First-principles data

[harmonic transition-state theory on r2SCAN+rVV10//rev-vdW-DF2] elementary step *CH₃CHC → *CH₂CHC + *H on the Si/Ti-terminated (131) facet of TiSi₂ (C54 structure, a < b < c) (remark: the same calculation in rev-vdW-DF2 missed its lab check on barriers): log10 of the forward rate constant in s⁻¹ (200 °C) = 10.1, log10 of the forward rate constant in s⁻¹ (300 °C) = 10.5, log10 of the forward rate constant in s⁻¹ (400 °C) = 10.8, log10 of the backward rate constant in s⁻¹ (300 °C, per site at unit coverages) = 10.8